Co3N [P6322], B substituting for N, 1 in 6
functional: r²SCAN
substitution energy: -0.4 eV

MnAlF5 [#63], Ge-on-Al substitution, 1 in 6
functional: r2SCAN+rVV10
substitution energy: 7.6 eV